The (111) surface of GdNiC2 (Amm2) was studied in RPBE (remark: on the GdNi side of (111), next to Gd), where its E_a(H2(g) dissociative adsorption, RPBE) equals 0.01 eV and its H2 dissociation TS energy (RPBE) equals 0.01 eV. Within DFT-r2SCAN, Pd5Al3 (I4/mmm) is found to have a net magnetization of 0.00 μ_B/atom. Within DFT-r2SCAN, Na2Si2H (C2/c) is found to have an E_form of -0.08 eV atom⁻¹. Y6TeO12 (R-3) was studied in r2SCAN+rVV10, where its calculated density equals 5.54 g/cm3, its energy relative to competing phases equals -47 meV per atom and its cohesion energy equals 6.77 eV atom⁻¹. ordered Cd0.75Zn0.25Te0.0625S0.9375 (R3m) was studied in r2SCANh, where its E_form equals -0.85 eV atom⁻¹. UO3 (Pm-3m) was studied in DFT-r2SCAN, where its modulus of rigidity equals 66 GPa and its modulus of elasticity equals 174 GPa. Within r2SCAN+rVV10, a neutral selenium monovacancy in Pt3Se4 (R-3m) (Se-rich conditions) is found to have a formation energy E_f of 2.08 eV. Sc2Ni3P4 (P-4m2) was studied in DFT-r2SCAN, where its modulus of rigidity equals 84 GPa and its modulus of elasticity equals 213 GPa. the β-molybdenum monoboride (130) surface was studied in DFT-r2SCAN, where its work function φ equals 4.71 eV. Within r2SCAN+rVV10, CsSn2Br5 (I4/mcm) is found to have a calculated density of 4.73 g/cm3, an energy relative to competing phases of -21 meV per atom and a cohesion energy of 3.07 eV atom⁻¹. Within r2SCAN+rVV10, Mo3Zn2N (P4_132) is found to have a calculated density of 9.31 g/cm3, an energy relative to competing phases of 35 meV per atom, a cohesion energy of 4.57 eV atom⁻¹ and a density of states at the Fermi level of 0.53 per eV per atom. Within DFT-HSE06, Ca4LaO(BO3)3 (Cm) is found to have a computed band gap of 6.06 eV.